Calculated properties

We ran rev-vdW-DF2 on Cu(111) with adsorbed CH3C(CH2)NH and found that its nearest surface Cu distance from adsorbate C is 2.08 Å, its nearest surface Cu distance from adsorbate N is 1.99 Å, its longest C–C bond in the adsorbed species is 1.50 Å and its d_C–N of the adsorbed species is 1.33 Å.